Simulation summary

With HSE06 on r2SCAN+rVV10 geometries, we obtain for the 8-formula-unit SrHfO₃ perovskite supercell with 4 Sn substituted for Hf (quasi-random site occupation (one cell), zero-stress geometry) (remark: not checked against measurements) an energy of formation from the perovskites, 0.5 SrHfO₃ + 0.5 SrSnO₃ of -31.1 meV per formula unit.